First-principles data

NV⁻ center with two Ge cap atoms in 3C-SiC containing 2.54% ¹³C and 0.9% ²⁹Si under (0, +0.6, 0)% strain by VASP (HSE06) and PyCCE => expected number of nuclear memories per defect 0.411, inhomogeneous dephasing time T2* 2.79 µs, T2 (Hahn echo) 1.52 ms